| compound | space group | system | functional | remark | result |
|---|---|---|---|---|---|
| Li3SbTe4 | P-43m, no. 215 | - | HSE | doubtful | calculated max. energy gap near E_F 1.595 eV |
| VSnS4 | P2/m, no. 10 | - | optB88-vdW | - | total magnetic moment per atom 0.12 μB per atom |
| Li2CdZnP2 | R3m | - | GGA-PBE | - | lattice parameter a 4.202 Å; lattice constant c 20.65 Å; crystal density 4.002 g/cc; average nearest-neighbor distance ⟨d_NN⟩ 2.519 Å; min. internuclear distance 2.464 Å |
| TaNbN2(11-20) slab | P-6m2, no. 187 | 5.9 Å film | r2SCAN+SOC | - | near-Fermi-level density of states (DOS, window half-width ≈ 0.2 eV) 0.518 states/eV per atom |
| HfZrTiN3 | Fmm2, no. 42 | - | RPBE | - | near-Fermi-level density of states (DOS, window half-width ≈ 0.4 eV) 0.369 states/eV per atom |
| TiSiO4 | Pmc21, no. 26 | - | rigid-ion Morse (force field) | - | lowest zone-center optical phonon frequency (negative if imaginary) 28.89 1/cm |
| Pt5NiSi3(010) slab | Amm2, no. 38 | 11.3 Å film | GGA-PBE | - | workfunction 5.20 eV |
| InBi | P4/nmm | (100) surface, 9.8 Å film | GGA-PBE | doubtful | near-Fermi-level density of states (DOS, window half-width ≈ 0.2 eV) 0.399 states/eV per atom |